Simulation summary

Task: estimate the DFT-PBEsol result for Ag2CuAl [Cm] (Cm order with 100% unlike pairs).
Answer: N(E) within ~0.4 eV of EF 0.267 states/eV per atom